First-principles data

At the DD-PBE0 on HSE06 geometries level, a Ge_Ga-V_N pair in GaN (charge +1, spin 1/2, about C3v symmetry, nucleus: Ga with 4 N at 1.94 to 1.95 Å, 5.2 Å from the atom with the most spin) (remark: the isotropic part lacks core polarization) shows a ⁶⁹Ga isotropic hyperfine coupling of -12.7 MHz and a b(⁶⁹Ga) (axial hf term, A∥ = a + 2b) of 0.39 MHz.